DFT results

Compound  System  Functional  Remark  Result
antipolar Pbca phase of ZrO2 with Ba substituted on 9.38% of the cation sites and 4.69% of the O sites vacant for charge compensation  fully relaxed, single Zr29Ba3O61 SQS  HSE06 on r2SCAN+rVV10 geometries  not checked against measurements  calculated band gap (counting any defect levels) 5.03 eV
wurtzite AlN with 12.5% Sr and 12.5% Ti on the cation sublattice  fully relaxed, single Al36Sr6Ti6N48 SQS  r²SCAN  the same calculation in HSE06 missed its lab check  calculated band gap (counting any defect levels) 1.12 eV
wz-GaN with a cation-site Er concentration of 41.7%  fully relaxed, single Ga28Er20N48 SQS  HSE06  this method missed its lab check; 4f levels left out  calculated band gap (counting any defect levels) 2.94 eV
tetragonal (P42/nmc) Hf0.5Zr0.5O2 doped with 6.25 at.% Te (cation basis)  fully relaxed, single Hf15Zr15Te2O64 SQS  HSE06 on r2SCAN+rVV10 geometries  not checked against measurements  calculated band gap (counting any defect levels) 4.71 eV
monoclinic P21/c ZrO2 doped with 6.25% Ge on the cation sites  fully relaxed, single Zr30Ge2O64 SQS  HSE06 on r2SCAN+rVV10 geometries  not checked against measurements  calculated band gap (counting any defect levels) 5.16 eV
tetragonal (P42/nmc) ZrO2 with Si on 6.25% of the cation sites  clamped to the polar phase's (111) plane at +1% biaxial strain, in its own lowest orientation, one quasi-random Zr30Si2O64 cell  LDA  not checked against measurements; the tetragonal cell is distorted, and is tetragonal only on average  calculated band gap (counting any defect levels) 4.07 eV
Pb-doped, O-deficient anatase TiO2 (1 Pb_Ti + 1 V_O in 12 f.u.)  lowest-energy configuration found, zero stress, space group P1  r2SCAN+rVV10  not checked against measurements; the anatase cell is partly reconstructed  calculated band gap 2.95 eV
monoclinic (P21/c) Hf0.5Zr0.5O2 with Sb on 6.25% of the cation sites and compensating vacancies on 1.56% of the O sites  stress-free, one quasi-random Hf15Zr15Sb2O63 cell  HSE06  not checked against measurements  calculated band gap (counting any defect levels) 3.22 eV
Pbca ZrO2 doped with 6.25% Y on the cation sublattice, with 1.56% charge-compensating plus 3.12% uncompensated vacancies on the O sublattice  fully relaxed, single Zr30Y2O61 SQS  HSE06 on r2SCAN+rVV10 geometries  not checked against measurements  calculated band gap (counting any defect levels) 1.85 eV
antipolar orthorhombic (Pbca) Hf0.5Zr0.5O2 doped with 6.25 cat.% Ce  lattice-matched to the polar phase's (111) plane under -1% biaxial strain, own minimum-energy orientation, cation disorder from a single Hf15Zr15Ce2O64 SQS  HSE06 on r2SCAN+rVV10 geometries  not checked against measurements  calculated band gap (counting any defect levels) 4.21 eV
wurtzite-phase ZnO  (0001) film biaxially strained by +2%, P reversal in 48 f.u., lowest path found, path unconstrained  HSE06 on r2SCAN+rVV10 geometries  -  calculated band gap (at the transition state) 2.60 eV
tetragonal (P42/nmc) ZrO2 with Gd on 3.12% of the cation sites, Sc on 3.12% of the cation sites and compensating vacancies on 1.56% of the O sites  stress-free, one quasi-random Zr30GdScO63 cell  HSE06 on r2SCAN+rVV10 geometries  not checked against measurements; 4f levels left out  calculated band gap (counting any defect levels) 5.60 eV
polar o-Hf0.5Zr0.5O2 with 12.5% of the cations replaced by Bi and 3.12% of the O sites left vacant as compensation  σ = 0, Hf14Zr14Bi4O62 SQS (one configuration), homogeneous P reversal through Pbcm, O anions traversing the metal planes  HSE06 on r2SCAN+rVV10 geometries  -  calculated band gap (at the transition state) 3.58 eV
anatase TiO2  (100) film at 0% biaxial strain, space group I41/amd  LDA  not checked against measurements  calculated band gap 2.11 eV
polar orthorhombic Hf0.5Zr0.5O2 with both Ge substitution (6.25% of cation sites) and uncompensated O-site vacancies (1.56% of O sites)  unstressed, a single quasi-random Hf15Zr15Ge2O63 supercell, uniform P reversal in which polar and spacer layers trade places  HSE06 on r2SCAN+rVV10 geometries  another path to the same state is lower  calculated band gap (at the transition state) 3.70 eV
anatase TiO2 with 1 B for Ti and 1 F for O in 8 formula units  lowest arrangement found, stress-free, space group P1  DD-PBE0 on r2SCAN+rVV10 geometries  not checked against measurements  calculated band gap 3.81 eV
polar orthorhombic (Pca21) ZrO2 with Ga on 6.25% of the cation sites and compensating vacancies on 1.56% of the O sites  (001) film at +2% biaxial strain, one quasi-random Zr30Ga2O63 cell  PBEsol  not checked against measurements  calculated band gap (counting any defect levels) 3.50 eV
perovskite phase of LaLuO3  P21/m phase, (001) film, biaxial strain of -3%  HSE06 on r2SCAN+rVV10 geometries  not checked against measurements; 4f levels left out  calculated band gap 6.48 eV
wz-GaN with a cation-site Sc concentration of 16.7%  (0001) film, biaxial strain ε = +3%, one quasi-random cation arrangement in a Ga40Sc8N48 cell  HSE06 on r2SCAN+rVV10 geometries  this method missed its lab check  calculated band gap (counting any defect levels) 3.08 eV
t-phase ZrO2 (space group P42/nmc) with 6.25 cation% Sr and 6.25 cation% Mo  fully relaxed, single Zr28Sr2Mo2O64 SQS  LDA  not checked against measurements  calculated band gap (counting any defect levels) 2.18 eV
wz-GaN with a cation-site B concentration of 4.17%  (0001) film, -3% biaxial strain, Ga46B2N48 SQS cell, homogeneous polarization switching via the h-BN-like structure  HSE06 on r2SCAN+rVV10 geometries  -  calculated band gap (at the transition state) 2.93 eV
wurtzite GaN with 16.7% Mg and 16.7% Zr on the cation sublattice  fully relaxed, single Ga32Mg8Zr8N48 SQS  r2SCAN+rVV10  the same calculation in HSE06 missed its lab check  calculated band gap (counting any defect levels) 2.15 eV
tetragonal (P42/nmc) ZrO2 with La on 12.5% of the cation sites and compensating vacancies on 3.12% of the O sites, with the dopants filling adjacent cation planes in turn, normal to the polar phase's c axis  stress-free, Zr28La4O62 cell  HSE06 on r2SCAN+rVV10 geometries  not checked against measurements; the tetragonal cell is distorted, and is tetragonal only on average  calculated band gap (counting any defect levels) 5.35 eV
4-layer stack of H-MoTe2 in AbA BcB CbC BcB stacking  site order: bottom to top, uppercase = anion  LDA  not checked against measurements  calculated band gap 0.74 eV
polar o-Hf0.5Zr0.5O2 with 3.12% of the cations replaced by Ba and 1.56% of the O sites left vacant as compensation  (001) film, biaxial strain ε = +3%, one quasi-random cation arrangement in a Zr16Hf15BaO63 cell  r2SCAN+rVV10  not checked against measurements  calculated band gap (counting any defect levels) 4.03 eV
180° ferroelectric domain wall parallel to (110) in the polar orthorhombic (Pca2_1) phase of Hf0.5Zr0.5O2  with the tetragonal pattern kept and the polar layers in register, cations ordered in planes that alternate along c  r2SCAN+rVV10  not checked against measurements  calculated band gap (of a single domain, on the supercell's k-mesh) 4.52 eV; calculated band gap (with the walls, on the supercell's k-mesh) 4.35 eV; valence band edge relative to the single-domain value 0.15 eV; CBO relative to a single domain -0.02 eV
180° domain wall on the (11-20) plane in wurtzite GaN  armchair inversion domain boundary, +2% biaxial strain perpendicular to the c axis  HSE06 on r2SCAN+rVV10 geometries  not checked against measurements; small changes of the gap are unreliable  calculated band gap (of a single domain, on the supercell's k-mesh) 2.95 eV; calculated band gap (with the walls, on the supercell's k-mesh) 2.93 eV; valence band edge relative to the single-domain value 0.04 eV; CBO relative to a single domain 0.02 eV
monoclinic (P21/c) Hf0.5Zr0.5O2 with Gd on 12.5% of the cation sites, Ce on 6.25% of the cation sites and compensating vacancies on 3.12% of the O sites  stress-free, one quasi-random Hf13Zr13Gd4Ce2O62 cell  HSE06 on r2SCAN+rVV10 geometries  not checked against measurements; 4f levels left out  calculated band gap (counting any defect levels) 3.51 eV
wurtzite GaN with Zr on 18.8% of the cation sites and compensating vacancies on 6.25% of the cation sites  stress-free, one quasi-random Ga36Zr9N48 cell, lowest unconstrained path found for polarization reversal in 48 formula units  HSE06 on r2SCAN+rVV10 geometries  -  calculated band gap (at the transition state) 2.80 eV
rutile (001) TiO2/SiO2 SL  7 + 1 cation planes per period, cell relaxed to zero stress, C2/m  HSE06 on r2SCAN+rVV10 geometries  not checked against measurements  calculated band gap 3.34 eV
t-phase HfO2 (space group P42/nmc) with 3.12 cation% La and 3.12 cation% Ta  fully relaxed, single Hf30LaTaO64 SQS  HSE06  not checked against measurements; the tetragonal cell is distorted, and is tetragonal only on average  calculated band gap (counting any defect levels) 5.67 eV
ZrO2:(Gd,Ta) in the polar Pca2₁ phase, on 6.25% and 6.25% of cation sites respectively  zero pressure, single Zr28Gd2Ta2O64 SQS realization, lowest switching path found with all atoms free to move independently, 32 f.u.  HSE06 on r2SCAN+rVV10 geometries  4f levels left out  calculated band gap (at the transition state) 5.43 eV